* monoclinic CrBi2Tl3S6 (#12): r2SCAN+rVV10 magnetization M 0.0 μ_B/atom
* monoclinic SrCrAs2O8 (#12): r2SCAN+U magnetization M 0.0 μ_B/atom
* tetragonal ZnNi15Fe4 (#123): r2SCAN meta-GGA magnetization M 1.1 μ_B/atom
* monoclinic NpTl2LiCl6 (#14): r2SCAN+U magnetization M 0.4 μ_B/atom
* tetragonal Co4MgB4 (#137): r2SCAN meta-GGA magnetization M 0.0 μ_B/atom
* triclinic Cu3Ba2F12 (#2): r2SCAN meta-GGA magnetization M 0.0 μ_B/atom
* tetragonal Ti5Si2Bi (#140): r2SCAN meta-GGA magnetization M 0.0 μ_B/atom
* rhombohedral Al4Pt2Cr (#166): r2SCAN meta-GGA magnetization M 0.0 μ_B/atom
* rhombohedral CrSe2 (#160): r2SCAN+rVV10 magnetization M 0.0 μ_B/atom
* monoclinic CaCu3P4O14 (#14): r2SCAN meta-GGA magnetization M 0.0 μ_B/atom
* tetragonal Sn3Eu5H (#140): r2SCAN meta-GGA magnetization M 0.0 μ_B/atom
* tetragonal Pt3CoY2Si4 (#115): r2SCAN meta-GGA magnetization M 0.0 μ_B/atom
* monoclinic FeNi4Li5O10 (#12): r2SCAN+U magnetization M 0.5 μ_B/atom
* Ti2Ga (Cmcm): r2SCAN meta-GGA magnetization M 0.0 μ_B/atom
* monoclinic TlOsS2O8 (#12): r2SCAN meta-GGA magnetization M 0.0 μ_B/atom
* tetragonal Cu2AgTl2F7 (#139): r2SCAN+U magnetization M 0.0 μ_B/atom
* monoclinic PdMnSb6 (#12): r2SCAN+rVV10 magnetization M 0.0 μ_B/atom
* monoclinic UCaI6 (#15): r2SCAN+rVV10 magnetization M 0.2 μ_B/atom
* orthorhombic Pt5Ni6V (#71): r2SCAN meta-GGA magnetization M 0.3 μ_B/atom
* tetragonal RhFe2 (#139): r2SCAN meta-GGA magnetization M 2.3 μ_B/atom
* jokokuite (MnSO4·5H2O): r2SCAN+U+rVV10 magnetization M 0.2 μ_B/atom
* monoclinic CeBaCl4 (#15): r2SCAN+U magnetization M 0.0 μ_B/atom
* tetragonal AgCoLa2C (#123): r2SCAN meta-GGA magnetization M 0.0 μ_B/atom
* monoclinic C8H12CuN4O6V2 (#14): r2SCAN+rVV10 magnetization M 0.0 μ_B/atom
* monoclinic Cu2NaFr2Cl6 (#12): r2SCAN+rVV10 magnetization M 0.1 μ_B/atom
* tetragonal RhK4O5 (#79): r2SCAN meta-GGA magnetization M 0.0 μ_B/atom
* orthorhombic La6Si2Sb (#71): r2SCAN meta-GGA magnetization M 0.3 μ_B/atom
* monoclinic OsTlOCl4 (#12): r2SCAN+rVV10 magnetization M 0.0 μ_B/atom
* orthorhombic Cu3PbTeO7 (#62): r2SCAN meta-GGA magnetization M 0.0 μ_B/atom
* LuCrO3 (Pnma): r2SCAN+U magnetization M 0.0 μ_B/atom
* monoclinic C9H6Cu3O9 (#11): r2SCAN+rVV10 magnetization M 0.0 μ_B/atom
* tetragonal AlRhFeMn (#115): r2SCAN meta-GGA magnetization M 0.5 μ_B/atom